Computed values

| Compound | Space group | System | Functional | Remark | Result |
|---|---|---|---|---|---|
| BaNi2S4 | P21/m | (001) surface, ending in BaS over BaS, from the bulk band edges | DFT-HSE06 | - | E_vac − E_VBM 5.11 eV |
| InAsS3 | Cmc21 | Ge on As's site | r2SCAN+rVV10 with HSE06 band edges | - | trap level Et − Ev (+/-) 0.64 eV; trap depth Ec − Et (+/-) 0.85 eV |
| monoclinic Cu₃Ga₂(SeO₃)₆ | #14 | neutral Se vacancy (VSe), 4e site (0.11, 0.69, 0.19), under Se-rich conditions | DFT-r2SCAN | ends as another defect, in which one O atom has moved into the empty site | formation enthalpy 4.73 eV |
| orthorhombic BaYAuS₃ | #63 | S vacancy (VS), Wyckoff site 8f, x = 0, y = 0.37, z = 0.55, optimal growth conditions for forming this defect | r2SCAN with HSE06 band edges | further charges may be stable; By its imaginary polar vibration the perfect crystal would distort at 0 K, and these numbers are for the undistorted form | defect formation energy ΔHD,q (q = +2, EF = EV) 0.40 eV; defect formation energy ΔHD,q (q = +1, EF = EV) 1.15 eV; defect formation energy ΔHD,q (q = 0, EF = EV) 1.60 eV |
| tetragonal Pt₅AgSi | #123 | (100) facet, Pt₃Si termination above Pt₂Ag and, on the other side, Pt₂Ag termination above Pt₃Si | DFT-r2SCAN | - | mean surface energy γ 1.77 J/m^2; directionally averaged mean tensile surface stress f 2.9 N/m |
| orthorhombic Ni₃B (trinickel boride) | #62 | neutral Ni vacancy (VNi), Wyckoff position 8d at (0.18, 0.06, 0.66), in the Ni-rich limit | DFT-r2SCAN | - | formation enthalpy 1.51 eV |
| Cs2LiScCl6 | R-3m | interstitial H | r2SCAN+rVV10 with HSE06 band edges | - | PL FWHM (300 K, hole capture, initial charge -1) 0.75 eV |
| tetragonal Ba₁₃Sn₈Si₆As₂₂ | #121 | O on the As site (OAs), 8g position, fractional coordinates 0.19, 0, 0.5, growth environment where the defect forms most readily | r2SCAN+rVV10 with HSE06 band edges | further charges may be stable | defect formation energy ΔHD,q (q = +1, EF = EV) 0.75 eV; defect formation energy ΔHD,q (q = -1, EF = EV) 2.91 eV |